Computed values

## chlorine-terminated Ge(001)-2×1 surface, reaction AsH3(g) + Cl* → AsH2* + HCl(g) (exchange with a surface group; the two bonds swap partners) at a surface Ge atom, 2.56 nm² cell
ωB97M-V//r2SCAN+rVV10 results
remark: not checked against measurements
adsorption energy before reaction (negative if bound): -0.16 eV
reaction energy with both reactants and products at infinite separation: -0.13 eV
E_rxn with the gaseous product still adsorbed, relative to the separated reactants: -0.25 eV
energy of desorption of the gaseous product: 0.12 eV

## (010) surface of fluorinated β-Ga₂O₃, 11.6 F atoms/nm², ligand transfer F* + SiCl(CH3)3 → Cl* + SiF(CH3)3, which hands Cl to a top Ga atom (originally bonded to 3 F and 2 O), 1.37 nm² cell
rev-vdW-DF2//r2SCAN+rVV10 results
remark: not checked against measurements; the surface is metastable, as it has a lower form
adsorption energy before reaction (negative if bound): -0.83 eV
energy of the separated products relative to the separated reactants: -0.74 eV
energy change from the separated reactants to the products as adsorbed, desorption not included: -1.42 eV
ΔE_des of the gaseous product: 0.68 eV

## α-cristobalite SiO2(101) with 4.9 single silanols per nm², reaction O-GaMe2* + glycol → O-GaMe(OCH2CH2OH)* + CH4 (co-reactant's ligand exchange; following O-H* + GaMe3 → O-GaMe2* + CH4; the grafted Ga is bonded to one O and one OH of the surface), 1.63 nm² cell
r2SCAN+rVV10 results
remark: not checked against measurements; includes a rearrangement of the surface
reactant adsorption energy (negative if bound): -1.28 eV

## β-Si3N4(0001) with 6.0 NH2 and 6.0 NH per nm², etch step (*N)SiF3 + FNO(g) → *N(NO) + SiF4(g) (FNO breaking the last Si-N back bond; once the site has reacted with 2 HF), 1.50 nm² cell
HSE06-D3(BJ)//r2SCAN+rVV10 with a ωB97M-V cluster correction results
remark: not checked against measurements
reactant adsorption energy (negative if bound): -0.35 eV
E_rxn (non-interacting products minus non-interacting reactants): -1.16 eV
energy of reaction from infinitely separated reactants to surface-bound products prior to desorption: -1.41 eV
desorption energy E_des of the volatile product: 0.25 eV

## clean InAs(110), reaction H2S(g) → SH* + H* (dissociative adsorption; SH goes to the In atom and H to the As atom) at two bonded surface atoms (bare In and bare As), 1.57 nm² cell
rev-vdW-DF2//r2SCAN+rVV10 results
remark: not checked against measurements
adsorption energy before reaction (negative if bound): -0.69 eV
ΔE_rxn from the separated reactants to the product: -0.68 eV

## amorphous Si₂N₂O terminated with 1.7 NH₂, 3.4 OH and 3.4 NH groups per nm², etch step (*NH)(*O)SiF2 + HF(g) → (*NH)SiF3 + *OH (HF breaking the Si-O back bond, with a neighbouring group of the surface as the proton's relay; once the site has reacted with 1 HF), at the Si that starts bonded to F at 1.58, F at 1.60, O at 1.62 and N at 1.68 Å, whose 1.62 Å bond breaks, 1.18 nm² cell
RPBE//r2SCAN+rVV10 results
remark: not checked against measurements; one patch of a glass that a learned potential made; one site of one small amorphous model; the surface is metastable, as it has a lower form
reactant adsorption energy (negative if bound): -0.67 eV
reaction energy ΔE at the best site identified (product minus isolated reactants): -0.83 eV

## hydroxylated monoclinic-phase HfO₂ (-111), OH site density 2.3 per nm² terminal plus 2.3 per nm² bridging, reaction O-H* + SiH3(NiPr2) → O-SiH3* + HNiPr2 (first ligand exchange), 1.31 nm² cell
HSE06-D3(BJ)//r2SCAN+rVV10 results
remark: not checked against measurements
adsorption energy before reaction (negative if bound): -1.14 eV
reaction energy with both reactants and products at infinite separation: -1.03 eV
energy of reaction from isolated reactants to isolated products, at the best site identified: -1.20 eV

## H-terminated Si(111) (one H per surface Si atom), etch step (*Si)2SiI2 + HI(g) → (*Si)SiI3 + *SiH (HI breaking the Si-Si back bond; once the site has reacted with 1 HI), 1.15 nm² cell
HSE06-D3(BJ)//r2SCAN+rVV10 results
remark: not checked against measurements
reactant adsorption energy (negative if bound): -0.36 eV
reaction energy ΔE at the best site identified (product minus isolated reactants): -0.29 eV

## bare wurtzite ZnO(10-10), reaction AlCl3 → AlCl2* + Cl* (dissociative adsorption), 1.34 nm² cell
RPBE//r2SCAN+rVV10 results
remark: not checked against measurements
reactant adsorption energy (negative if bound): -2.14 eV
ΔE_rxn (separated reactants → product): -2.27 eV
ΔE_rxn relative to the separated reactants, best site found: -2.47 eV

## bare (001) surface of monoclinic ZrO₂, etch step CF3I(g) → CF3 (on 1 O and 1 Zr) + I (on 2 Zr), with the surface's O-Zr formed (CF3I breaking its C-I bond), 1.07 nm² cell
HSE06-D3(BJ)//r2SCAN+rVV10 results
remark: not checked against measurements; the surface is metastable, as it has a lower form
adsorption energy before reaction (negative if bound): -0.77 eV
ΔE from the separated reactants to the product: -2.90 eV

## Si₀.₅Ge₀.₅(100) terminated by Si(OH)–Ge(H) dimers, on alternate sides of the row, etch step (*GeH)(*Si)2Si(OH) + H2O(g) → (*Si)2Si(OH)2 + *GeH2 (H2O breaking the Si-Ge dimer bond), at a site where one Si atom starts bonded to O at 1.66, Si at 2.35, Si at 2.37, Ge at 2.47 Å, 1.22 nm² cell
r2SCAN+rVV10 results
remark: not checked against measurements; one random arrangement of the alloy
adsorption energy before reaction (negative if bound): -0.64 eV
ΔE from the separated reactants to the product: -1.08 eV

## clean (11-20) surface of GaN, reaction Zn(C2H5)2(g) → ZnC2H5* + C2H5* (dissociative adsorption; ZnC2H5 goes to the N atom and C2H5 to the Ga atom) at two bonded surface atoms (bare Ga and bare N), 1.14 nm² cell
r2SCAN+rVV10 results
remark: not checked against measurements
reactant adsorption energy (negative if bound): -1.50 eV
ΔE_rxn (separated reactants → product): -2.20 eV

## H-covered Ge(001)-2×1, reaction Ge2H6(g) + H* → GeH3* + GeH4(g) (exchange with a surface group; the molecule's Ge atom gives one of its own H atoms to the leaving group, and takes the surface's) at a surface Sn atom next to Ge, 2.56 nm² cell
r2SCAN+rVV10 results
remark: not checked against measurements
adsorption energy before reaction (negative if bound): -0.35 eV
energy of reaction from isolated reactants to isolated products, at the best site identified: -0.38 eV

## bare GaAs(110) surface, reaction Ga(CH3)3(g) → Ga(CH3)2* + CH3* (dissociative adsorption; Ga(CH3)2 goes to the As atom and CH3 to the Ga atom) at two bonded surface atoms (bare Ga and bare As), 1.35 nm² cell
rev-vdW-DF2//r2SCAN+rVV10 results
remark: not checked against measurements
adsorption energy before reaction (negative if bound): -0.76 eV

## hydroxylated (0001) surface of α-Al₂O₃ with a bridging OH density of 15.3 nm⁻², reaction O-H* + Ni(acac)2 → O-Ni(acac)* + Hacac (first ligand exchange), 1.37 nm² cell
rev-vdW-DF2//r2SCAN+rVV10 results
remark: not checked against measurements; a structure isn't fully relaxed
adsorption energy before reaction (negative if bound): -1.42 eV